We ran PBE on ordered SnSe0.5S1.5 (R-3m) and found that its energy of mixing ΔE_mix (reference states: SnS2 and SnSe2, both in space group Fd-3m) is 2.426 meV per atom.